compound  symmetry  system  theory  remark  result
polar o-ZrO2 co-doped on the cation sublattice with La (3.12%) and Ta (3.12%)  -  0 GPa, one Zr30LaTaO64 quasirandom supercell, spatially uniform +P to −P switching, cross-plane oxygen motion through Pbcm  r²SCAN+rVV10  not checked against measurements  energy barrier to polarisation reversal, ΔEb 126.6 meV per formula unit; E_reversed − E_initial (dopants fixed in place) 0.0 meV per formula unit; switched charge density along c divided by two (Ps) 66.9 μC/cm2
gas-phase ion-pair formation e⁻ + tBuCHO → CH3C(CH2)(CH3)CHO⁺ (rearranged) + H⁻ + e⁻  -  parent molecule: 2,2-dimethylpropanal  CCSD(T)//ωB97X-D3(BJ)  not checked against measurements  thermodynamic threshold (T = 0 K) 10.46 eV
wet-etch step in which aqueous HF2⁻ breaks the Si-H bond in silicon native oxide (modeled as the cluster Si(OSiH3)(SiH3)2-H)  -  plus 3 explicit H2O, etchant conc. 1 M, proceeding associatively  ωB97M-V/SMD//B3LYP-D4  this method missed its lab check; no saddle was found, so a constrained structure stands in for it  electronic energy of TS1 (Si–F bond formation) relative to the isolated reactants 24.5 kJ/mol
NH3 adsorbed on GaN(0001), with OH on three in four of the top Ga atoms and H2O on the rest  -  coverage 0.95 per nm², intact  RPA+rSE@PBEsol//r²SCAN+rVV10  not checked against measurements; the slab has an unscreened polarization field; the surface is metastable, as it has a lower form; at best metastable, as a reacted form is lower in r2SCAN+rVV10  adsorption energy E_ads (negative = exothermic) -0.59 eV
the aqueous oxidation of the Si-Si bond of SiH2(OH)-Si(SiH3)2GeH3 (a cluster model of SiGe) by H2O2  -  3 further explicit waters, etchant at 1 mol/L, multistep oxidation  B3LYP-D4/C-PCM  this method missed its lab check  Gibbs free energy at 25 °C of the upper point relative to the lower point (points taken from the ωB97M-V barrier) 77.3 kJ/mol
Si(100)-(2×1), with one F on each dimer atom  -  etch step (*Si)2(*SiF)SiF + HF(g) → (*Si)(*SiF)SiF2 + *SiH (HF breaking the Si-Si back bond; doped with As; As in place of a subsurface Si, two bonds from the site), 1.18 nm² cell  rev-vdW-DF2//r²SCAN+rVV10  not checked against measurements; a state is metallic, and so sensitive to the k-mesh  adsorption energy E_ads before reaction (negative = exothermic) -0.38 eV
two-atom system of uncharged Cs and Hf in free space  -  most stable electronic state found, plus sign indicates excess positive charge on the Hf side  scalar-relativistic r²SCAN  -  dipole moment with the atoms 2.6 Å apart -6.44 D; dipole moment with the atoms 2.8 Å apart -6.90 D; dipole moment with the atoms 3 Å apart -7.27 D
wurtzite aluminium nitride  -  carbon replacing nitrogen adjacent to an aluminum vacancy, charge -1, spin 1/2, about Cs symmetry, nucleus: Al with 4 N at 1.87 to 1.89 Å, 1.87 Å from the atom with the most spin, mean of 2 alike  HSE06 hybrid DFT  this charge is never the stable one; the isotropic part lacks core polarization  principal ²⁷Al hyperfine coupling of smallest magnitude -26.1 MHz; intermediate-magnitude principal component of A(²⁷Al) -29.6 MHz; largest-magnitude principal value of the ²⁷Al hyperfine tensor -30.3 MHz
gas-phase reaction CH3CH(CH3)NC(CH3)NC(CH3)CH3 → CH3C(CH3)NC(CH3)N + CH3CHCH3  -  -  ωB97M(2)//PBE0-D3(BJ)  not checked against measurements  enthalpy of reaction at 298 K 329.9 kJ/mol
the reaction SiCl3CH3* → SiCl2CH3* + Cl* on W(110)  -  -  harmonic transition-state theory on RPBE//rev-vdW-DF2  the reactant is unbound in this method, so this means little  decadic logarithm of the forward rate coefficient in s⁻¹ at 200 °C 7.7; decadic logarithm of the forward rate coefficient in s⁻¹ at 300 °C 8.5; decadic logarithm of the forward rate coefficient in s⁻¹ at 400 °C 9.1
gas-phase dissociation ZnMe2(NMe3) → ZnMe2 + NMe3  -  -  B2GP-PLYP-D3(BJ)//ωB97X-D3(BJ)  not checked against measurements  D_0 0.42 eV
HCOOH/Rh(111), clean surface  -  undissociated, 1.01 molecules/nm²  rev-vdW-DF2  at best metastable, as a reacted form is lower in r2SCAN+rVV10  shortest bond from adsorbate O to surface Rh 2.15 Å
two-atom system of uncharged F and Cl in free space  -  head-on impact, CM-frame energies, lowest electronic state obtained  scalar-relativistic r²SCAN  not checked against measurements  classical turning point at 1 eV 1.276 Å; classical turning point at 3 eV 1.218 Å; classical turning point at 10 eV 1.099 Å; classical turning point at 30 eV 0.944 Å; classical turning point at 100 eV 0.749 Å; classical turning point at 300 eV 0.563 Å
V_O near the interfaces of a HfO2/SiO2 bilayer on Si(110)  -  in HfO2 (amorphous), distance 1.5 Å to the first SiO2–HfO2 boundary, interface 2, site with 3-fold hafnium coordination  HSE06 hybrid DFT  one site in one model; a lower structure may be missing; this method missed its lab check  effective correlation energy U for defect charge q = +1 0.58 eV
one tantalum atom on an unsupported 1T-phase ZrS2 monolayer with one sulfur vacancy on the upper side  -  -  rev-vdW-DF2 on r²SCAN+rVV10 geometries  the same calculation in r2SCAN+rVV10 missed its lab check; a lower state that displaces an atom of the sheet isn't counted  adsorption energy at the most stable site, relative to the isolated atom (positive = bound) 6.36 eV; most favorable site energy, adatom on the perfect sheet as reference -0.28 eV
dissociation of adsorbed CHCHNH into adsorbed CHCHN and H on the Al/Ni-terminated NiAl(110) surface  -  -  RPBE//rev-vdW-DF2  not checked against measurements  reaction energy E_rxn, non-interacting separate adsorbates 0.45 eV
the gas-phase reaction TiCl3(NMe2) → TiHCl3 + MeN=CH2  -  -  transition-state theory on CCSD(T)//PBE0-D3(BJ)  not checked against measurements; the saddle lies below the separated products  log10 of the HPL rate constant k∞ in s⁻¹ at 200 °C -11.1; log10 of the HPL rate constant k∞ in s⁻¹ at 300 °C -6.8; log10 of the HPL rate constant k∞ in s⁻¹ at 400 °C -3.8
fluorinated bixbyite In2O3(111), F areal density 3.4 × 10¹⁴ cm⁻²  -  reaction In(CH3)* + F* + CH4(g) → In(CH3)2* + HF(g) at a top In atom (originally bonded to 3 O and 3 F), surface unit cell of 1.78 nm²  RPBE//r²SCAN+rVV10  not checked against measurements; a state may be metastable  reaction energy of ligand uptake 2.08 eV
gaseous MoCl6  -  name: molybdenum hexachloride  B2GP-PLYP-D3(BJ)//ωB97X-D3(BJ)  not checked against measurements  adiabatic IP (cation undergoes rearrangement) 9.51 eV; vertical electron affinity (VEA) 4.15 eV; adiabatic electron affinity EA_ad 4.42 eV; vertical detachment energy of the anion 4.37 eV
cubic ruthenium monosilicide (RuSi)  Pm-3m, #221  -  r2SCAN meta-GGA  not checked against measurements  area-normalized bulk ballistic conductance G_bal/A along [010] at 300 K 0.433 ×10¹⁵ S/m²
gaseous SiF2(OSiH3)  -  name: difluoro(siloxo)silicon  CCSD(T)//ωB97X-D3(BJ)  not checked against measurements  vertical ionization energy 9.60 eV; adiabatic ionization potential 7.84 eV; vertical electron affinity (VEA) 1.35 eV; adiabatic electron affinity EA_ad 2.24 eV; vertical detachment energy of the anion 3.29 eV
wurtzite zinc(II) oxide  -  nitrogen replacing oxygen, in the q = -1 charge state  r2SCAN meta-GGA  such values missed their lab check  initial-state O 1s core-level binding-energy shift relative to the perfect crystal, averaged over 3 atoms 3.2 Å from the defect center -0.52 eV; initial-state O 1s core-level binding-energy shift relative to the perfect crystal, averaged over 7 atoms 3.3 Å from the defect center -0.50 eV
Lu-doped zinc-blende Al0.67Sc0.33N (12.5% of cations replaced)  -  cell and ions relaxed to zero stress, single Al26Sc16Lu6N48 SQS cell  HSE06 on r²SCAN+rVV10 geometries  not checked against measurements  energy difference from the wurtzite phase, E − E_wurtzite 149.0 meV per formula unit
a-In–Ga–Zn–O with cation ratio In:Ga:Zn = 5:1:6  -  O atom (bonded to 1 In and 2 Zn; 2.65 Å from the defect) at an O vacancy (charge +2; the missing O was bonded to 2 In and 2 Zn; nearest metals In at 2.2 Å, Zn at 2.2 Å, Zn at 2.2 Å, In at 2.3 Å and Zn at 3.6 Å)  r2SCAN meta-GGA  such values missed their lab check; a learned potential made the glass; includes a lasting rearrangement of the glass  electric quadrupole coupling constant C_Q of the O-17 nucleus 4.40 MHz; quadrupolar asymmetry 0.85